r2SCAN predicts that the (010) surface of orthorhombic CaCd3O4 (Cmmm, no. 65) has a surface energy of 0.78 J/m2.

r2SCAN predicts that the (130) surface of orthorhombic Al2Mg5 (Ibam, no. 72) has a surface energy of 0.73 J/m2.

r2SCAN gives the (01-2) surface of triclinic CrMo3Nb8O32 (P1, no. 1) (without spin polarization) a surface energy of 0.53 J/m2.

r2SCAN gives the (021) surface of Zr5Ge4 (Pnma) a surface energy of 1.79 J/m2.

r²SCAN+rVV10 gives the (20-1) surface of monoclinic PdSe2Sn (C2/m, no. 12) a surface energy of 0.35 J/m2.

r²SCAN+rVV10 predicts that the (010) surface of monoclinic AlO4SiTl (P21/c, no. 14) has a surface energy of 0.71 J/m2.

r²SCAN+rVV10 predicts that the (100) surface of tetragonal AuCu7 (P4/mmm, no. 123) has a surface energy of 1.92 J/m2.

r2SCAN gives the (111) surface of orthorhombic FeMn5 (Cmmm, no. 65) a surface energy of 1.99 J/m2.

r2SCAN predicts that the (110) surface of cubic AlB3Fe10 (Fm-3m, no. 225) has a surface energy of 2.39 J/m2.

r2SCAN predicts that the (31-1) surface of monoclinic Ba3Bi2O16P4 (C2/c, no. 15) has a surface energy of 0.55 J/m2.

r2SCAN predicts that the (110) surface of tetragonal Li3NaO4Si (I4/m, no. 87) (same facet, different termination) (remark: may be polar) has a surface energy of 1.28 J/m2.

r2SCAN gives the (113) surface of tetragonal Co4Fe3Ga (P4/mmm, no. 123) a surface energy of 2.62 J/m2.